Calculated properties

Task: estimate the vdW-DF2 result for chalcopyrite AgAlS2 (I-42d) (strained +1.5% in shear between [110] and [001]).
Answer: calculated smallest direct gap 1.729 eV
Experimentally, unstrained AgAlS2 (chalcopyrite, I-42d) has a band gap of 3.13 eV.

Q: What does HSE06 give for Hf2Zr2SSe7 (P3m1) (under biaxial strain of +3% in the (0001) plane)?
A: The calculated smallest direct gap is 1.716 eV.

Task: estimate the LC-ωPBE result for MgSiO3 post-perovskite (Cmcm).
Answer: calculated smallest direct gap 13.17 eV and median energy of the optical transitions 22.05 eV
When MgSiO3 (enstatite, Pbca) is measured, the band gap is 8.8 eV (300 K, normal-incidence specular reflectance).

Q: What does SG4 give for ordered TaSe0.25S2.75 (Pm) (under biaxial strain of -2% in the (010) plane) (remark: doubtful: the gap is so narrow that the bands may be crossed or inverted)?
A: The calculated smallest direct gap is 0.259 eV.